Calculations on the band of the O-H stretch of OH bonded to Hf (the highest in wavenumber of 3 such; one mode per cell) at the reacting site before the step Hf-O-H* + InMe3 → Hf-O-InMe2* + CH4 (earlier: HfCl4 binds at O-H and loses Cl as HCl, then H2O replaces the grafted group's Cl with OH, releasing HCl (three times)) on α-cristobalite SiO2(101) with a single-silanol density of 4.9 nm⁻² (1.6 nm² cell) with DFT-PBEsol (remark: not checked against measurements) yield an out-of-plane IR intensity per cell of 110 km/mol.